Calculations on CrCu₃Te₃Se in R3m, #160 with GGA-PBEsol yield a CrCu₃Se₄–CrCu₃Te₄ mixing energy (P-43m endmembers as reference) of 0.196 meV atom⁻¹, a νH of 0.283, a longitudinal acoustic velocity (polycrystalline average) of 2.986 km/s, a S-wave velocity of the polycrystalline material of 1.642 km/s and a Debye temperature ΘD from the average sound velocity of 189.9 K.
Calculations on CrCu₃Te₂Se₂ in Cmm2, #35 with GGA-PBEsol yield a CrCu₃Se₄–CrCu₃Te₄ mixing energy (P-43m endmembers as reference) of 0.136 meV atom⁻¹, a νH of 0.290, a longitudinal acoustic velocity (polycrystalline average) of 3.127 km/s, a S-wave velocity of the polycrystalline material of 1.700 km/s and a Debye temperature ΘD from the average sound velocity of 199.4 K.